{"compound": "TlAu3Se2", "space_group": "P2_1/m, monoclinic", "method": "r2SCAN+rVV10", "ρ [g/cc]": 10.18, "energy of cohesion [eV atom⁻¹]": 3.35}
{"compound": "Mg3Ru5RhSn3", "space_group": "I-4m2, tetragonal", "method": "r2SCAN", "ρ [g/cc]": 9.25, "E_compound − E_competing phases [meV/atom]": 28, "energy of cohesion [eV atom⁻¹]": 4.55, "total DOS at the Fermi energy [per eV per atom]": 0.77}
{"compound": "LaMgCo4", "space_group": "P6_3mc, hexagonal", "method": "r2SCAN", "ρ [g/cc]": 7.11, "energy of cohesion [eV atom⁻¹]": 4.00, "total DOS at the Fermi energy [per eV per atom]": 0.762}
{"compound": "TaMoS", "space_group": "P4/nmm", "method": "r2SCAN+rVV10", "ρ [g/cc]": 10.05, "energy of cohesion [eV atom⁻¹]": 6.22, "total DOS at the Fermi energy [per eV per atom]": 0.621}
{"compound": "SrCr2O4", "space_group": "P2_1/m, monoclinic", "method": "r2SCAN+rVV10", "ρ [g/cc]": 4.91, "energy of cohesion [eV atom⁻¹]": 5.70}
{"compound": "CsTl4Br5", "space_group": "C2/m, monoclinic", "method": "PBE", "ρ [g/cc]": 5.47, "E_compound − E_competing phases [meV/atom]": 5, "energy of cohesion [eV atom⁻¹]": 2.63}
{"compound": "calcium tungstate", "space_group": "P2/c, monoclinic", "method": "r2SCAN", "ρ [g/cc]": 6.26, "energy of cohesion [eV atom⁻¹]": 6.41, "lab value": "CaWO4 (tetragonal, I41/a): density = 6.12 g/cm³ (293 K, X-ray density)"}
{"compound": "diphosphane", "space_group": "P2_1/c, monoclinic", "method": "r2SCAN+D4", "ρ [g/cc]": 1.35, "E_compound − E_competing phases [meV/atom]": 10}
{"compound": "CaBe(CO3)2", "space_group": "I-42d, tetragonal", "method": "r2SCAN", "ρ [g/cc]": 2.58, "energy of cohesion [eV atom⁻¹]": 5.94}
{"compound": "Sr2MgO2Br2", "space_group": "I4/mmm, tetragonal", "method": "r2SCAN+rVV10", "ρ [g/cc]": 4.75, "E_compound − E_competing phases [meV/atom]": 37, "energy of cohesion [eV atom⁻¹]": 4.82}
{"compound": "Na2Mn3Cl8", "space_group": "R-3m, rhombohedral", "method": "r2SCAN+rVV10", "ρ [g/cc]": 2.70, "E_compound − E_competing phases [meV/atom]": 4, "energy of cohesion [eV atom⁻¹]": 3.59}
{"compound": "EuSO4·H2O", "space_group": "P1, triclinic", "method": "r2SCAN", "ρ [g/cc]": 4.14, "E_compound − E_competing phases [meV/atom]": 30, "energy of cohesion [eV atom⁻¹]": 4.56}